Calculated properties

| formula | space group | system | method | remark | result |
|---|---|---|---|---|---|
| Pd<sub>7</sub>ZnAs<sub>2</sub>Te<sub>2</sub> | I4/mmm, #139 | neutral Pd monovacancy (6-fold site), 24 atoms per supercell, pure elements as reference | MS-B86bl | doubtful: it includes the strain energy of another functional's geometry | defect formation enthalpy ΔH<sub>f</sub> 1.9 eV |
| ScInTe<sub>2</sub> | R3m, #160 | As at the Te position (site 1 of 2), 1/14 substitution | DFT-PBEsol | - | energy of substitution 0.7 eV |
| AuZn | P2<sub>1</sub>3, #198 | neutral Au monovacancy, supercell size: 32 atoms | r2SCAN+D4 | - | D(E) averaged from about 0.4 eV below to about 0.4 eV above E<sub>F</sub> 0.268 states/eV per atom |
| beta-WP<sub>2</sub> | - | Li at the W position, doped with 25% lithium | SCAN | - | D(E) averaged from about 0.4 eV below to about 0.4 eV above E<sub>F</sub> 0.231 states/eV per atom |
| Ge<sub>7</sub>S<sub>2</sub>SeTe<sub>4</sub> | Cm, #8 | neutral S-on-Ge antisite (site 7 of 7), supercell size: 42 atoms | HSEsol | - | calculated maximum bandgap in the neighbourhood of the Fermi energy 0.276 eV; calculated E<sub>gap</sub> (HOMO-LUMO) 0.000 eV |
| Ir<sub>2</sub>CoPt | P4mm, #99 | (110) surface, thickness t = 5.7 Å | vdW-DF-C09 | - | E<sub>vac</sub> − E<sub>F</sub> 5.1 eV |
| IrCo<sub>4</sub>Al<sub>5</sub> | Cmmm, #65 | - | r2SCAN+rVV10 | - | D(E) averaged from about 0.2 eV below to about 0.2 eV above E<sub>F</sub> 0.394 states/eV per atom |
| ordered In<sub>0.6</sub>Ga<sub>0.4</sub>Sb | F222, #22 | Ge at the Sb position (site 3 of 3), 1/15 substitution | DFT-HSE06 | - | energy of substitution 1.1 eV |
| SrHfP<sub>2</sub>O<sub>8</sub> | C2/m, #12 | neutral native O interstitial, supercell size: 36 atoms | DFT-HSE06 | - | calculated maximum bandgap in the neighbourhood of the Fermi energy 5.934 eV; calculated E<sub>gap</sub> (HOMO-LUMO) 5.934 eV |
| YPtPdIn | F-43m, #216 | (110) surface, thickness t = 4.7 Å | r2SCAN+SOC | - | E<sub>vac</sub> − E<sub>F</sub> 3.3 eV |
| SrAuAs | P6<sub>3</sub>/mmc, #194 | (11-20) surface, thickness t = 6.7 Å | DFT-HSE06 | - | E<sub>vac</sub> − E<sub>CBM</sub> 3.9 eV |
| rock-salt CdS | Fm-3m | Cr substituting for Cd, 1 in 27 | r2SCAN+rVV10 | doubtful: the moment doesn't fit the electron count, so bands are partly filled on this k-mesh | net spin magnetic moment per cell 3.25 μB; maximum spin magnetic moment on a single atom 3.197 μB |
| Pd<sub>7</sub>Au<sub>3</sub>Zn<sub>2</sub> | Fmmm, #69 | Al at the Zn position, 1/6 substitution | DFT-HSE06 | - | D(E) averaged from about 0.4 eV below to about 0.4 eV above E<sub>F</sub> 0.349 states/eV per atom |
| SrAu<sub>4</sub>ZnIn | - | (100)-oriented film, thickness: approx. 7 Å | DFT-HSE06 | - | calculated bandgap 0.0 eV |
| SrNiCuSi | P-6m2 | - | DFT-PBEsol | - | elastic constant C<sub>33</sub> 119.0 GPa; elastic constant C<sub>44</sub> 17.77 GPa; VRH Poisson's ratio 0.284; polycrystalline longitudinal sound velocity 4.947 km/s; transverse wave speed c<sub>T</sub> in a polycrystalline solid 2.715 km/s; Debye temperature from elastic constants 340.7 K |
| MnAl | Pm-3m, #221 | Ni at the Al position, 1/16 substitution | DFT-PBEsol | - | D(E) averaged from about 0.4 eV below to about 0.4 eV above E<sub>F</sub> 1.014 states/eV per atom; spin polarization around the Fermi energy -67.43 %; net spin magnetic moment per cell 31.34 μB; maximum spin magnetic moment on a single atom 2.027 μB |